Simulation summary

PBE predicts that a sheet of ZnIn₂S₄ (zinc indium sulfide) (in-plane strain: +2.4%, biaxial) has a lowest optical phonon frequency at Γ (imaginary shown as negative) of 22.59 cm⁻¹. PBE gives AlIn₂Sc₂BN₆ (Cm, #8) a hole effective mass (harmonic mean over directions) of 1.319 m₀.